ScTiNb (P4/nmm); DFT (r2SCAN); largest magnetic moment from the spin density integrated over an atomic sphere: 0.96 Bohr magnetons
Cr2 Fe1 Ir1 N1 (No. 25); DFT (r2SCAN); largest magnetic moment from the spin density integrated over an atomic sphere: 2.78 Bohr magnetons